Computed values

* Li3Ni4BeAl6 (space group R-3m, No. 166): DFT-r2SCAN mean atomic volume 12 Å^3/atom
* rocksalt BaTe: r²SCAN with spin-orbit coupling r2SCAN valence-band split-off energy 0.830 eV, valence-band-edge spin splitting calculated with r²SCAN 0.000 meV, r2SCAN-calculated Rashba SOC parameter α of the VB edge 0.00 eV Å, r2SCAN spin splitting at the conduction band minimum 0.000 meV, Rashba parameter at the conduction band minimum (r2SCAN) 0.00 eV Å